DFT results

We ran DFT (PBEsol) on LiFe2ZnAs2 (Pmma) and found that its cell volume per atom is 13.9 Å³ per atom.